First-principles data

When TiAs (titanium arsenide) (P6$_{3}$/mmc) (-1.5% uniaxial deformation along [1$\bar{1}$00], cell otherwise fixed) is calculated with r2SCAN+rVV10, the DOS near E$_{F}$ (about ±0.2 eV) is 0.452 states/eV per atom.